compound & space group & case & method & remark & result & expt. \\
\hline
CsCl-type potassium iodide & - & - & LDA & - & calculated VBM–CBM gap 3.31 eV & KI (rocksalt, Fm-3m): band gap = 6.0 eV \\
SnSe2 (tin diselenide) & - & 2D sheet, -1.2% biaxial strain in its plane & PBE & - & mean nearest-neighbour (NN) spacing 2.732 Å; thickness t measured between outermost atomic centres 3.222 Å; distance from selenium to the closest atom in its first coordination shell 2.732 Å; largest Se–ligand distance in the first coordination shell 2.732 Å & - \\
CdI2-type hafnium diselenide & - & - & PET-OMAD-S+D3(BJ) (machine-learned potential) & - & bulk modulus B 43 GPa & - \\
ClMn2P & P-6m2, hexagonal & - & PBE & - & calculated VBM–CBM gap 0.43 eV & - \\
BiIn4P2Sb & Cm, monoclinic & - & PET-MAD-S 1.6 (machine-learned potential) & without LO-TO splitting & highest-frequency Γ mode without LO–TO splitting 301 cm⁻¹ & - \\
Ce2HfO6 & Immm & - & r2SCAN & doubtful: it includes the strain energy of another functional's geometry & E − E(P-3m1) 8.48 meV atom⁻¹ & - \\
GeHfNbSi & Pmmm, orthorhombic & - & PET-OMat-S (machine-learned potential) & - & polycrystalline shear modulus in the Voigt-Reuss-Hill approximation 48.00 GPa; E_VRH 128.9 GPa & - \\
FePtNi2 & Pmm2 & - & PBE & - & magnetization M 1.20 μB per atom & - \\